Simulation summary

Within r²SCAN, a freestanding 4.1 nm thick membrane with (0001) surface orientation, made of Os (space group P6₃/mmc) (19 ML, T = 300 K, I ∥ [112̄0], atomic-sphere projection) (remark: a lower magnetic state may have been missed) is found to have a share of the ballistic conductance carried by surface states (over 75% of their weight within 5 Å of the surface) of 6 %.
A freestanding 3.96 nm thick membrane with (110) surface orientation, made of CuAl₂ (space group I4/mcm) ([001] transport at 300 K, 37-atomic-layer slab with two Al-terminated surfaces, each cleaved 1.35 Å above the underlying Al layer, from projections onto atom-centered spheres) was studied in r²SCAN, where its share of the ballistic conductance carried by surface states (over 75% of their weight within 5 Å of the surface) equals 0.0 %.
Within r²SCAN, a freestanding 3.07 nm thick membrane with (111) surface orientation, made of Al₃Sc (space group Pm3̄m) (13-atomic-layer slab, ordered N adsorption on the top side at 3.5 × 10¹⁴ atoms/cm², conduction along [101̄] at 300 K, site-projected within atomic spheres) is found to have a share of the ballistic conductance carried by surface states (over 75% of their weight within 5 Å of the surface) of 5 %.
Within r²SCAN, a freestanding 4.05 nm thick membrane with (111) surface orientation, made of Au (space group Fm3̄m) (17 ML, T = 300 K, I ∥ [101̄], atomic-sphere projection) is found to have a share of the ballistic conductance carried by surface states (over 75% of their weight within 5 Å of the surface) of 0.0 %.
Within r²SCAN, a freestanding 3.05 nm thick membrane with (110) surface orientation, made of Ag (space group Fm3̄m) (21 ML, T = 300 K, I ∥ [11̄0], atomic-sphere projection) is found to have a share of the ballistic conductance carried by surface states (over 75% of their weight within 5 Å of the surface) of 0.0 %.
Within r²SCAN, a free-standing 2.95 nm thick (110) film of RhAl (space group Pm-3m) (14 atomic layers, 300 K, current along [001], by projection on atomic spheres) is found to have a share of the ballistic conductance carried by surface states (over 75% of their weight within 5 Å of the surface) of 24 %.